DFT results

- A-lanthanum sesquioxide, F dopant on an O site next to a Si dopant on a La site, charge +1, spin 1/2, on the O site with 6 La at a mean 2.73 Å, about C1 symmetry, nucleus: La with 7 O at 2.33 to 2.77 Å, 6.69 Å from the atom with the most spin: DFT-HSE06 (remark: hardly checked against measurements for such a metal; this charge is never the stable one; the cell is far too small for this state; the orbital term is left out, and may be large; the isotropic part lacks core polarization) A_iso(¹³⁹La) 24.6 MHz, ¹³⁹La dipolar hyperfine term A_dip (A∥ = A_iso + 2A_dip) -0.39 MHz